Simulation summary

V_O–H complex near the a-SiO2/a-InGaZnO4 interface (1.3 Å into the amorphous InGaZnO4 from interface 1) was studied in HISS (remark: one site in one model; the glass itself may hold the carrier; the passivant doesn't stay bonded at the defect; includes a wider rearrangement of the stack; the same calculation in HSE06 missed its lab check), where its transition level above valence band of amorphous InGaZnO4 (+3/+1) equals 3.31 eV.